Within r²SCAN+rVV10, Y$_3$GaO (Cmcm, #63) is found to have a net moment of 0.00 μB per atom. Within HSE06, DyZnPO (R$\bar{3}$m, #166) (remark: 4f moments left out) is found to have a net moment of 0.00 μB per atom. Within vdW-DF-cx, Nb$_2$PtTe$_6$ (C2/m, #12) is found to have a net moment of 0.00 μB per atom. Ba$_{16}$HfSn$_7$O$_{32}$ (C2/m, #12) was studied in r²SCANh, where its net moment equals 0.00 μB per atom. PuIn$_7$ (Fm$\bar{3}$m, #225) was studied in r2SCAN (remark: the magnetic order is undecided), where its net moment equals 0.73 μB per atom. Within r²SCAN+rVV10, Ba$_3$Sn$_2$As$_4$ (P2$_1$/c, #14) is found to have a net moment of 0.00 μB per atom. Within r²SCAN+rVV10, C$_6$H$_{18}$B$_{10}$O$_2$ (P$\bar{1}$, #2) is found to have a net moment of 0.00 μB per atom. Within r²SCAN+rVV10, FeB-type YPt is found to have a net moment of 0.00 μB per atom. Cs$_{12}$Hg$_{12}$GaSb$_{11}$Se$_{36}$ (Cm, #8) was studied in HSEsol, where its net moment equals 0.00 μB per atom. Nb$_8$Rh$_{23}$Pt (P4/mmm, #123) was studied in r2SCAN, where its net moment equals 0.00 μB per atom. Within r2SCAN, Sc$_{31}$AsO$_{64}$ (Cm, #8) is found to have a net moment of 0.00 μB per atom. Within r²SCAN+rVV10, glaserite-type K$_{1.5}$Na$_{0.5}$SeO$_4$ is found to have a net moment of 0.00 μB per atom.